Calculated properties

crystal, case, method, result
c-indium oxide, "point defect Se_{O}, electrically neutral", hybrid DFT (HSE06), smallest eigenvalue of the on-site force-constant matrix of Se 9.0 eV/Å²; on-site force constant of Se along the intermediate principal axis 11.7 eV/Å²; on-site IFC of Se (stiffest axis) 25.0 eV/Å²
zinc-blende aluminum arsenide, "point defect Se_{As}, q = +1", hybrid DFT (HSE06), on-site IFC of Se (isotropic) 7.6 eV/Å²